First-principles data

InGa2P3 [#119] (+2.25% shear strain between [100] and [001]) was studied in HSE06@PBE, where its calculated E_gap equals 1.97 eV.

A 2D sheet of BiSbTe3 was studied in HSE06@PBE (remark: doubtful), where its ionization potential equals 4.31 eV.

Within PW91, ordered Ga0.5Al0.5P [#160] (+3% biaxial strain in the (0001) plane) is found to have an E(ε) − E(0) of 20.42 meV/atom and an average in-plane stress (tensile positive) of 4.980 GPa.

NiAs-type MoN (+1.5% biaxial strain in the (0001) plane) was studied in PBEsol, where its unit-cell parameter a equals 2.868 Å, its c-axis length equals 5.595 Å, its ρ equals 9.162 g cm⁻³, its average nearest-neighbor distance equals 2.168 Å, its shortest N–neighbor distance in the first coordination shell equals 2.168 Å and its longest center-to-vertex distance in the N coordination polyhedron equals 2.168 Å. Experimentally, unstrained MoN (hexagonal) has a density of 9.2 g/cm³ (298 K).

Within PBE, W4SeS7 [Cm] (-2.4% biaxial strain in the (100) plane) is found to have a reciprocal of the direction-averaged inverse hole effective mass of 0.759 m_e.

ordered Cd0.5Zn0.5O [#8] (started as Cm (form 1)) was studied in WC, where its average volume per atom equals 13.9 A^3/atom.

ordered Ca0.5Sr0.5ZrO3 [#38] was studied in PBEsol (remark: doubtful), where its reciprocal of the direction-averaged inverse hole effective mass equals 1.681 m_e.

Within WC, Mn6RuPd [#187] is found to have a calculated E_gap of 0.00 eV.

In2AlN3 [P-3m1] (-2.4% uniaxial strain along [11-20]) was studied in PBE, where its reciprocal of the direction-averaged inverse hole effective mass equals 0.636 m_e.

rutile-type IrO2 (+0.5% biaxial strain in the (110) plane) was studied in MACE-MPA-0 (machine-learned potential), where its E(ε) − E(0) equals 0.978 meV/atom and its average in-plane stress (tensile positive) equals 2.791 GPa.

rock salt CdS (at 3 GPa) was studied in PBE, where its H − H_WZ equals 41.56 meV/atom.

carobbiite (KF) (+0.8% biaxial strain in the (001) plane) was studied in LDA, where its calculated minimum direct energy gap equals 6.294 eV. Experimentally, unstrained KF (rock salt, Fm-3m) has a band gap of 10.8 eV (mostly low-temperature values).

Cs2AgSbF6 [#225] was studied in PBE+D3(BJ), where its calculated minimum direct energy gap equals 3.105 eV.

CaSn3Se2S2 [P4/mmm] (+1% biaxial strain in the (001) plane) was studied in LDA, where its average volume per atom equals 24.7 A^3/atom.

In2GaAlSb4 [P3m1] was studied in LAK (remark: doubtful: the cell isn't fully relaxed), where its average volume per atom equals 34.1 A^3/atom.

AgAlSeS [I212121] (-2% biaxial strain in the (001) plane) was studied in HSE06, where its calculated minimum direct energy gap equals 2.735 eV.

Al4NAs2Sb [#25] was studied in r2SCAN (remark: doubtful: the gap is so narrow that the bands may be crossed or inverted), where its calculated minimum direct energy gap equals 0.187 eV.

ordered Ge0.5Si0.5O2 [#14] (+1.5% uniaxial strain along [001]) was studied in r2SCAN, where its average volume per atom equals 8.6 A^3/atom.

Within r2SCAN, WMo3N4 [P2/m] (remark: doubtful: it includes the strain energy of another functional's geometry) is found to have an E_form of -0.43 eV atom⁻¹.

TiSiC2 [P3m1] (+1% uniaxial strain along [0001], other dimensions held) was studied in PBEsol (remark: without LO-TO splitting), where its highest phonon wavenumber at q = 0 (without LO–TO splitting) equals 715 cm^-1.

Within ADP (force field), hcp Cu (-2.4% biaxial strain in the (11-20) plane) is found to have a lowest zone-center optical phonon frequency (negative if imaginary) of 114.0 cm^-1.

WNb3Se7Te [P3m1] (-1.5% biaxial strain in the (0001) plane) was studied in GFN1-xTB (tight binding), where its near-Fermi-level density of states (DOS, window half-width ≈ 0.4 eV) equals 0.843 states/eV per atom, its E(ε) − E(0) equals 2.199 meV/atom and its average in-plane stress (tensile positive) equals -1.601 GPa.

LiGdO2 [#141] was studied in PBEsol, where its net spin moment equals 1.75 μB/atom.

Within PBE, A15 Ti3Pt is found to have an E_form of -0.63 eV atom⁻¹.